Simulation summary

| Formula | Space group | Case | Theory | Remark | Calculated bandgap [eV] |
|---|---|---|---|---|---|
| orthorhombic PdSnS (palladium tin sulfide) | #29 | (010) surface plane, 18.3 Å slab | HISS | doubtful: the k-points may have missed a band edge, or a crossing of bands | 0.16 |
| tetragonal SrRh2As2 (strontium rhodium arsenide) | #139 | (100) surface plane, 6.0 Å slab | r²SCAN+SOC | - | 0.00 |